DFT results

* WMoSe4 [P-6m2], -1.2% biaxial strain in the (0001) plane: LDA cell volume per atom 19.3 Å³/atom
* ordered K3Ta0.5Nb0.5Se4 [R3, No. 146]: PET-MAD-S 1.6 (machine-learned potential) (remark: without LO-TO splitting) maximum zone-center phonon frequency (no LO-TO splitting) 321 cm-1
* ordered Mg0.5Cd0.25Zn0.25O [Pm, No. 6]: PBE cell volume per atom 13.4 Å³/atom
* ordered Hf0.5Ti0.5SiO4 [P2, No. 3]: r2SCAN formation energy per atom -3.13 eV/atom